{"formula": "CoBO3", "sg": "R-3c", "xc": "r²SCAN+U", "bulk modulus [GPa]": 241}
{"formula": "Zn3Fe4Mo6O24", "sg": "P-1", "xc": "r²SCAN+U shifted to the HSE06 gap", "refractive index at long wavelengths": 2.16, "electronic permittivity": 4.67, "refractive index at 589 nm": 2.44, "birefringence at long wavelengths": 0.084, "birefringence at 589 nm": 0.220, "onset of direct absorption at 1 per μm [eV]": 1.93}
{"formula": "ScZr₂Ru", "sg": "P4mm", "xc": "r2SCAN", "states at the Fermi level [per eV per atom]": 0.70}
{"formula": "PmHBr2", "sg": "R3m", "xc": "r²SCAN+rVV10", "electron effective mass [m_e]": 1.50}
{"formula": "Zr₄SnC₂Bi", "sg": "P-6m2", "xc": "r2SCAN", "plasma frequency [eV]": 5.08, "rms Fermi velocity [×10⁵ m/s]": 6.46, "resistivity times mean free path [×10⁻¹⁶ Ω m²]": 12.8, "lowest plasma frequency [eV]": 2.41, "highest plasma frequency [eV]": 5.98, "resistivity times mean free path along best axis [×10⁻¹⁶ Ω m²]": 9.36}
{"formula": "GdC6N9", "sg": "Cmcm", "xc": "r2SCAN", "effective density of valence states at 300 K [per cm³]": 3.9e+20, "distance to the next valence band of its spin [eV]": 0.00, "distance to the valence top of the other spin [eV]": 0.01}
{"formula": "Cs₂SeBr₂Cl₄", "sg": "I4/mmm", "xc": "r²SCAN+rVV10", "electron density of states mass [m_e]": 1.4, "effective density of conduction states at 300 K [per cm³]": 4.1e+19, "distance to the next conduction band [eV]": 0.94, "hole mass [m_e]": 1.7, "hole density of states mass [m_e]": 2.1, "effective density of valence states at 300 K [per cm³]": 7.8e+19}
{"formula": "LuScO₂", "sg": "R-3m", "xc": "r2SCAN", "electrons per atom (filled shells, O 2p)": 4.9, "band centre from the Fermi level (filled shells, O 2p) [eV]": -5.69}
{"formula": "Cu₂Al₆O₅(BO₃)₄", "sg": "Cm", "xc": "r2SCAN", "gap slope with pressure [meV/GPa]": 8.3, "calculated gap slope with log volume [eV]": -1.10, "calculated least direct gap slope with log volume [eV]": -1.18, "log moment slope with log volume": 0.02, "hydrostatic bulk modulus [GPa]": 134}
{"formula": "Cd₃AsIBr₂", "sg": "Pm", "xc": "HSE06", "calculated band gap [eV]": 1.70}
{"formula": "HfZnGe", "sg": "I4/mmm", "xc": "r2SCAN", "nearest neighbours (Hf–Ge) [Å]": 2.67, "nearest neighbours (Zn–Zn) [Å]": 2.73}
{"formula": "C14H14N2O", "sg": "P-1", "xc": "r²SCAN+rVV10", "electron density of states mass [m_e]": 7.6, "effective density of conduction states at 300 K [per cm³]": 5.2e+20, "distance to the next conduction band [eV]": 0.23, "hole mass [m_e]": 2.9, "hole density of states mass [m_e]": 3.8, "effective density of valence states at 300 K [per cm³]": 1.8e+20}